DFT results

Fe3Co2Ir2In (No. 47) by r2SCAN meta-GGA (remark: doubtful: it includes the strain energy of another functional's geometry) => formation energy referenced to the Pmmm phases of Fe3Ir4In and Fe3Co4In -15.71 meV atom⁻¹